Computed values

Crystal; Space group; System; Functional; Remark; Formation energy E_f [eV]; expt.
RhAl₂; P4/mmm, No. 123; neutral rhodium-site vacancy (VRh), 24-atom simulation cell, Al-rich chemical potentials; DFT-LDA; doubtful: it includes the strain energy of another functional's geometry; 0.95; -
PbMgSeTe; R3m, No. 160; neutral tellurium-on-magnesium antisite (TeMg), 28-atom supercell, elemental reference states; r2SCAN meta-GGA; -; 3.43; -
delta′-NbN; P63/mmc; neutral N vacancy, 36-atom cell, N-rich; SevenNet-l3i5 (machine-learned potential); -; 1.88; -
Pt; -; neutral lattice vacancy (VPt), 27-atom supercell, elemental reference states; GGA-PBEsol; doubtful: it includes the strain energy of another functional's geometry; 1.41; Pt (fcc, Fm-3m): vacancy formation energy 1.49 eV (monovacancy, from analysis of self-diffusion data)
Re₂N; P6₃/mmc, No. 194; neutral interstitial nitrogen (Nᵢ), 24-atom simulation cell, N-rich chemical potentials; MACE-MPA-0 (machine-learned potential); -; 2.41; -
Sn3Ge2; Cm; neutral Sn vacancy (site 2 of 6), 30-atom cell, Ge-rich; GGA-PBE; doubtful: it includes the strain energy of another functional's geometry; 0.44; -
HfSiO₄; Cmmm, No. 65; neutral silicon-site vacancy (VSi), 24-atom supercell, elemental reference states; SevenNet-l3i5+D3(BJ) (machine-learned potential); -; 11.86; -
GaAlP₂; R3m, No. 160; neutral gallium-site vacancy (VGa), 28-atom supercell, elemental reference states; r2SCAN meta-GGA; doubtful: it includes the strain energy of another functional's geometry; 4.97; -
B2 ZnAu; Pm-3m; neutral Zn-on-Au antisite, 32-atom cell, Au-rich; SevenNet-0 (machine-learned potential); -; 0.84; -
alpha2-Ti₃Al; -; neutral titanium-site vacancy (VTi), 24-atom simulation cell, Al-rich chemical potentials; GGA-PBE; doubtful: it includes the strain energy of another functional's geometry; 1.77; -
SiGe; P2₁, No. 4; neutral germanium-site vacancy (VGe) (site 1 of 8), 32-atom simulation cell, Ge-rich chemical potentials; PET-OMat-S (machine-learned potential); -; 2.70; -
orthorhombic perovskite KNbO₃; -; neutral potassium-site vacancy (VK), 30-atom supercell, elemental reference states; r2SCAN meta-GGA; -; 5.08; -
Ca3GeO; Imma; neutral H interstitial, 30-atom cell, from the pure elements; MACE-MPA-0 (machine-learned potential); -; 0.27; -
NbMoSe₃Te; P3m1, No. 156; neutral selenium-site vacancy (VSe) (site 2 of 3), 24-atom supercell, elemental reference states; r²SCAN+rVV10; doubtful: it includes the strain energy of another functional's geometry; 2.52; -
In₂GaN₃; P3m1, No. 156; neutral nitrogen-site vacancy (VN) (site 5 of 6), 36-atom supercell, elemental reference states; GGA-PBEsol; -; 1.44; -
KBe2BO3F2; R32; neutral O interstitial, 36-atom cell, from the pure elements; GGA-PBE; -; 2.16; -
monoclinic ZrO₂; P2₁/c, No. 14; neutral interstitial lithium atom (Liᵢ), 24-atom simulation cell, Zr-rich chemical potentials; GGA-PBEsol; doubtful: it includes the strain energy of another functional's geometry; 0.66; -
TaNb3C4; P-6m2; neutral Nb vacancy (site 1 of 2), 32-atom cell, from the pure elements; GGA-PBEsol; -; 5.19; -
SrN₂; I4/mmm, No. 139; neutral interstitial hydrogen atom (Hᵢ), 24-atom simulation cell, N-rich chemical potentials; GGA-PBEsol; doubtful: it includes the strain energy of another functional's geometry; 0.57; -
Cd₆S₃SeTe₂; P3m1, No. 156; neutral sulfur-site vacancy (VS) (site 1 of 3), 36-atom supercell, elemental reference states; PET-OMat-S (machine-learned potential); -; 2.46; -
SnGeSi₃; R3m, No. 160; neutral silicon-site vacancy (VSi) (site 1 of 6), 30-atom supercell, elemental reference states; PET-MAD-S 1.6 (machine-learned potential); -; 3.01; -
B20 CoSi; P213; neutral N interstitial, 32-atom cell, Si-rich; GGA-PBE; doubtful; 2.97; -
SrMgSe₂; R3̄m, No. 166; neutral interstitial lithium atom (Liᵢ), -1.5% biaxial strain in the (0001) plane (cubic {111}), 28-atom supercell, referenced to the pure elements; GGA-PBE; doubtful: it includes the strain energy of another functional's geometry; 1.02; -
In4GaAlN6; P3m1; neutral Ga-on-In antisite (site 4 of 4), 36-atom cell, from the pure elements; revPBE+D3(BJ); doubtful: it includes the strain energy of another functional's geometry; -1.67; -